When a t-ZrO₂ (001) slab in vacuum (P42/nmc, 6 cation layers) (indexed in a 3.6 × 3.6 × 5.2 Å basis, double-sided H₂O adsorption, 4 per side per 26 Å² cell) is calculated with HSE06 on r2SCAN+rVV10 geometries (remark: not checked against measurements; it may have no barrier to the lower form; some molecules are loosely bound and turn easily; sensitive to the arrangement of H; only metastable), the magnitude of the vacuum potential step across the slab is 0.02 eV and the ionization potential change ΔI compared with the bare slab (bulk valence band top to vacuum level, both faces averaged) is -0.60 eV.